First-principles data

Task: estimate the r²SCAN result for an O atom (bonded to 1 In and 2 Ga; 2.29 Å from the defect) at an O vacancy holding two H (charge +2; as one H on metal and a hydroxyl; the missing O was bonded to 1 In, 1 Ga and 1 Zn; nearest metals Zn at 1.9 Å, In at 2.1 Å, Ga at 2.7 Å, Zn at 3.4 Å and Zn at 3.4 Å) in amorphous InGaZnO4 of low density (5.53 g/cm³) (remark: not checked against measurements; a learned potential made the glass; without the cell's charged background, about 0.2 eV higher per unit of positive charge; with the core hole its sign may differ).
Answer: initial-state O 1s binding-energy shift (relative to its element's mean in the defect-free film) 0.45 eV and initial-state O 1s binding-energy shift (relative to the same atom without the defect) 0.26 eV